Formula; Space group; Theory; Result
Sr₂MgBi₂; #36; r2SCAN+rVV10 and r2SCAN; "longitudinal piezoelectric e constant maximised over direction 0.62 C/m²; largest longitudinal piezoelectric charge coefficient 36.3 pC/N; largest piezoelectric shear constant d 45.9 pC/N; absolute value of the hydrostatic piezoelectric modulus d_h 12.2 pC/N; maximum longitudinal g coefficient 207 mV m/N; max. coupling kt² 7.9 %"
SnGe₄Te₄Se; #160; r2SCAN+rVV10 and r2SCAN; "longitudinal piezoelectric e constant maximised over direction 2.92 C/m²; largest longitudinal piezoelectric charge coefficient 83.8 pC/N; largest piezoelectric shear constant d 161 pC/N; absolute value of the hydrostatic piezoelectric modulus d_h 40.9 pC/N; maximum longitudinal g coefficient 134 mV m/N; max. coupling kt² 23.4 %"
LiNdTi₂O₆; #26; DFT (r2SCAN); "longitudinal piezoelectric e constant maximised over direction 3.99 C/m²; largest longitudinal piezoelectric charge coefficient 31.5 pC/N; largest piezoelectric shear constant d 61.9 pC/N; absolute value of the hydrostatic piezoelectric modulus d_h 17.5 pC/N; maximum longitudinal g coefficient 88.2 mV m/N; max. coupling kt² 28.1 %"
Ta₂Ru₃Sn₂; #160; DFT (r2SCAN); "longitudinal piezoelectric e constant maximised over direction 1.24 C/m²; largest longitudinal piezoelectric charge coefficient 6.1 pC/N; largest piezoelectric shear constant d 11.6 pC/N; absolute value of the hydrostatic piezoelectric modulus d_h 0.1 pC/N; maximum longitudinal g coefficient 13.4 mV m/N; max. coupling kt² 1.0 %"
V₅W₃O₂₀; #1; r2SCAN+U and HSE06; "longitudinal piezoelectric e constant maximised over direction 1.12 C/m²; largest longitudinal piezoelectric charge coefficient 7.5 pC/N; largest piezoelectric shear constant d 14.3 pC/N; absolute value of the hydrostatic piezoelectric modulus d_h 1.6 pC/N; maximum longitudinal g coefficient 52.0 mV m/N; max. coupling kt² 2.8 %"
KHC₄O₄Cl₂; #1; DFT (r2SCAN); "longitudinal piezoelectric e constant maximised over direction 0.32 C/m²; largest longitudinal piezoelectric charge coefficient 12.5 pC/N; largest piezoelectric shear constant d 16.0 pC/N; absolute value of the hydrostatic piezoelectric modulus d_h 9.1 pC/N; maximum longitudinal g coefficient 209 mV m/N; max. coupling kt² 5.6 %"
BiZn₂ScO₆; #146; DFT (r2SCAN); "longitudinal piezoelectric e constant maximised over direction 1.16 C/m²; largest longitudinal piezoelectric charge coefficient 4.9 pC/N; largest piezoelectric shear constant d 8.2 pC/N; absolute value of the hydrostatic piezoelectric modulus d_h 6.6 pC/N; maximum longitudinal g coefficient 27.0 mV m/N; max. coupling kt² 2.8 %"
VMoO5; Cm; r2SCAN+U+rVV10 and HSE06; "longitudinal piezoelectric e constant maximised over direction 0.49 C/m²; largest longitudinal piezoelectric charge coefficient 11.7 pC/N; largest piezoelectric shear constant d 19.3 pC/N; absolute value of the hydrostatic piezoelectric modulus d_h 6.2 pC/N; maximum longitudinal g coefficient 175 mV m/N; max. coupling kt² 3.8 %"
BaZnGeSe₄; #40; r2SCAN+rVV10 and r2SCAN; "longitudinal piezoelectric e constant maximised over direction 0.12 C/m²; largest longitudinal piezoelectric charge coefficient 4.4 pC/N; largest piezoelectric shear constant d 8.2 pC/N; absolute value of the hydrostatic piezoelectric modulus d_h 0.0 pC/N; maximum longitudinal g coefficient 55.1 mV m/N; max. coupling kt² 0.4 %"
BaPd(IO₃)₄; #1; DFT (r2SCAN); "longitudinal piezoelectric e constant maximised over direction 1.92 C/m²; largest longitudinal piezoelectric charge coefficient 49.5 pC/N; largest piezoelectric shear constant d 61.2 pC/N; absolute value of the hydrostatic piezoelectric modulus d_h 36.8 pC/N; maximum longitudinal g coefficient 301 mV m/N; max. coupling kt² 47.6 %"
MgGaAlTe2Se2; P1; r2SCAN+rVV10 and r2SCAN; "longitudinal piezoelectric e constant maximised over direction 0.20 C/m²; largest longitudinal piezoelectric charge coefficient 3.6 pC/N; largest piezoelectric shear constant d 7.3 pC/N; absolute value of the hydrostatic piezoelectric modulus d_h 0.5 pC/N; maximum longitudinal g coefficient 45.1 mV m/N; max. coupling kt² 0.7 %"
Sm₃Si₆N₁₁; #100; DFT (r2SCAN); "longitudinal piezoelectric e constant maximised over direction 1.49 C/m²; largest longitudinal piezoelectric charge coefficient 4.7 pC/N; largest piezoelectric shear constant d 6.5 pC/N; absolute value of the hydrostatic piezoelectric modulus d_h 5.2 pC/N; maximum longitudinal g coefficient 44.5 mV m/N; max. coupling kt² 6.8 %"
La4As2O3S6; Iba2; DFT (r2SCAN); "longitudinal piezoelectric e constant maximised over direction 0.13 C/m²; largest longitudinal piezoelectric charge coefficient 2.4 pC/N; largest piezoelectric shear constant d 6.6 pC/N; absolute value of the hydrostatic piezoelectric modulus d_h 1.6 pC/N; maximum longitudinal g coefficient 20.3 mV m/N; max. coupling kt² 0.2 %"
hexagonal KLiSO₄; -; DFT (r2SCAN); "longitudinal piezoelectric e constant maximised over direction 0.21 C/m²; largest longitudinal piezoelectric charge coefficient 3.8 pC/N; largest piezoelectric shear constant d 5.7 pC/N; absolute value of the hydrostatic piezoelectric modulus d_h 0.9 pC/N; maximum longitudinal g coefficient 79.3 mV m/N; max. coupling kt² 1.1 %"
InAl3Sb4; P-43m; r2SCAN+rVV10 and r2SCAN; "longitudinal piezoelectric e constant maximised over direction 0.09 C/m²; largest longitudinal piezoelectric charge coefficient 1.2 pC/N; largest piezoelectric shear constant d 2.1 pC/N; absolute value of the hydrostatic piezoelectric modulus d_h 0.0 pC/N; maximum longitudinal g coefficient 10.9 mV m/N; max. coupling kt² 0.1 %"
Cs₂S₅; #19; r2SCAN+rVV10 and r2SCAN; "longitudinal piezoelectric e constant maximised over direction 0.01 C/m²; absolute value of the hydrostatic piezoelectric modulus d_h 0.0 pC/N; max. coupling kt² 0.0 %; highest thickness-shear piezoelectric coupling K² 0.4 %; largest effective transverse piezoelectric coefficient of a clamped film 0.09 C/m²; highest piezoelectric harvester figure of merit 0.13 GPa"